Calculated properties

| Crystal | Case | Method | Remark | ΔE vs. 0.125 BaTiO3 (perovskite) + 0.875 BaZrO3 (perovskite) [meV per formula unit] |
|---|---|---|---|---|
| Zr-alloyed BaTiO3 perovskite with 7 Zr on the Ti sublattice per 8 formula units | one quasi-random cell, stress-free | r2SCAN+rVV10 | not checked against measurements | 27.8 |